Calculated properties

1. thermal ALD cycle WOCl4/purge/HI/purge/H2/purge for W growth on W(110), doses: 10 Pa for 2 s then 100 Pa for 10 s then 100 Pa for 10 s, with 5 s purges: a mean-field microkinetic model on optB88-vdW//rev-vdW-DF2 (worse than guessing on published processes) (remark: this model missed its lab check; no growth of W; that may be false, as this functional puts deposition too far uphill; a gap in growth may be false, as a full layer can jam in the model) net W deposition per ALD cycle at 200 °C 0.00 atoms/nm²